* CGaMnY₂ (P4/mmm, #123): r²SCAN net magnetic moment 0.0 μB/atom